Calculated properties

## C14 Laves phase KAg2, lanthanum replacing potassium, site fraction 1/12
MACE-MPA-0 (machine-learned potential) results
ΔE_sub: -0.37 eV

## YbCu2 (space group P63/mmc), neutral Cu-on-Yb antisite, 36-atom cell
PBEsol results
remark: doubtful: the average over energy may be far from the value at the Fermi level itself, and can even change the other way
average DOS within approximately ±0.4 eV of the Fermi level: 2.787 states/eV per atom

## titanium orthosilicate (space group P2_1/c), (010) surface, 8.8 Å thick film
LAK results
remark: doubtful: it includes the strain energy of another functional's geometry
surface energy: 0.99 J m-2

## Cd3ZnS3Te (space group Cm), Mg substituting for Zn, 1 in 4
r2SCAN results
calculated maximum gap around the Fermi energy: 0.816 eV
calculated energy separation between the highest filled and lowest empty states: 0.816 eV

## Hg5SeTe4 (space group Cm), Ag substituting for Hg (site 5 of 5), 1 in 15
AM05 results
remark: doubtful: it includes the strain energy of another functional's geometry
ΔE_sub: 0.48 eV

## CsCuS (space group Cmcm), (100) surface, 10.5 Å thick film
optPBE-vdW results
EA: 1.84 eV

## BaMgAu2Zn, (100) thin film, slab thickness of about 9 Å
PBEsol results
average DOS within approximately ±0.2 eV of the Fermi level: 0.551 states/eV per atom

## ScZrCoZn (space group F-43m), Ta substituting for Sc, 1 in 8
PBEsol results
average DOS within approximately ±0.4 eV of the Fermi level: 0.839 states/eV per atom
electron spin polarization in an energy window around E_F: -0.10 %
total spin moment m_s of the cell: 0.954 Bohr magnetons
highest spin moment of any atom: 0.355 Bohr magnetons